| Compound | Symmetry | Case | Method | Result |
|---|---|---|---|---|
| hexagonal MnBC | #187 | - | DFT-PBE | density of states within about 0.2 eV of the Fermi energy 0.316 states/eV per atom; Fermi-surface average of v_F 4.722 10⁵ m/s; spin polarization near E_F -40.79 %; maximum local spin moment 3.297 μB |
| monoclinic NiCo2Fe3 | #10 | - | MEAM (force field) | wavenumber of the lowest-lying optical phonon at the Brillouin zone centre (negative if imaginary) 65.68 cm^-1 |
| orthorhombic AlIn3Sb4 | #25 | - | PET-OMAD-S+D3(BJ) (machine-learned potential) | Hill shear modulus 21.59 GPa; polycrystalline Young's modulus (Hill) 56.51 GPa; Hill-averaged Poisson ratio 0.308; Vickers hardness (empirical model) 3.261 GPa; polycrystalline longitudinal sound velocity 3.738 km/s; transverse wave speed c_T in a polycrystalline solid 1.967 km/s |
| monoclinic BaO6BrCl | #9 | +1.6% biaxial strain in the (010) plane | MACE-MPA-0+D3(BJ) (machine-learned potential) | atomic volume 18.0 Å3/atom |